Compound; Symmetry; Theory; Remark; ΔE relative to P212121 [meV atom⁻¹]
fluorite-type SiO₂; -; r2SCAN meta-GGA; doubtful: it includes the strain energy of another functional's geometry; 1297
TeO2; P42/mnm; PBE+D3(BJ); doubtful: it includes the strain energy of another functional's geometry; 216.6
GeF₂; Fm3̄m; rev-vdW-DF2; -; 153.7